Q: What does r²SCAN give for orthorhombic YFeRu (Imma, no. 74)?
A: The μ_Y is -0.31 Bohr magnetons, the μ_Fe is 2.84 Bohr magnetons and the μ_Ru is 0.66 Bohr magnetons.

Q: What does r²SCAN+U give for rhombohedral TiVMo2O6 (R3, no. 146)?
A: The μ_V is -2.03 Bohr magnetons.

Q: What does r²SCAN give for Sr2CdRuO6 (C2/m)?
A: The μ_Ru is 1.09 Bohr magnetons.

Task: estimate the r²SCAN+U result for Ba2MnCrO6 (C2/m).
Answer: μ_Mn 2.51 Bohr magnetons and μ_Cr -1.56 Bohr magnetons